Task: estimate the DFT-PBE result for PbZrTe3 [P4mm].
Answer: formation energy -0.4 eV/atom

Task: estimate the DFT-PBEsol result for HfTiC2 [Cmmm, No. 65].
Answer: formation energy -0.1 eV/atom